With PBEsol on r2SCAN geometries, we obtain for In on Cu's site in amorphous Cu50Ta50 (mean over sites) (remark: the same calculation in r2SCAN missed its lab check; a learned potential made the glass; only 1 site gave a value; sites were chosen for an easy hop of the host's atom) an activation energy of the vacancy hop relative to Cu's own (barrier difference less binding) of -0.21 eV.